DFT results

Calculations on a N_O center (3-fold site) in LuBiO4 (C2/c) (1-in-16 replacement) with DFT (r2SCAN) yield a substitution energy of 4.8 eV.

With DFT (r2SCAN), we obtain for an Au_Ta center in β-TaNO (P2_1/c) (1-in-8 replacement) a substitution energy of 10.9 eV.

Calculations on an As_In center in h-YInO3 (1-in-6 replacement) with DFT (r2SCAN) yield a substitution energy of 2.6 eV.

With MACE-MPA-0 (machine-learned potential), we obtain for a Ca_Zn center in ilmenite ZnSnO3 (1-in-8 replacement) a substitution energy of -3.5 eV.

With rev-vdW-DF2, we obtain for Ta substituting for Pt in B20 PtAl (P213) (1 in 32) (remark: doubtful: it includes the strain energy of another functional's geometry) a substitution energy of 3.2 eV.

With DFT (PBEsol), we obtain for a La_Ba center in BaEu2NiO5 (Immm) (1-in-4 replacement) a substitution energy of -1.1 eV.

Calculations on a Ge_Sn center in MoSn2 (I4/mcm) (1-in-16 replacement) with DFT (LDA) yield a substitution energy of 0.1 eV.

Calculations on a Zn_Co center in RuCo2PtAl4 (C2/m) (1-in-8 replacement) with vdW-DF (remark: doubtful: it includes the strain energy of another functional's geometry) yield a substitution energy of 1.0 eV.